Within PET-OMat-S (machine-learned potential), Eu1 Pd2 Sn2 (P4/nmm) (ε_biax = +0.75% in the (100) plane) is found to have a strain energy of 0.726 meV per atom and a mean biaxial stress (tension positive) of 0.628 GPa.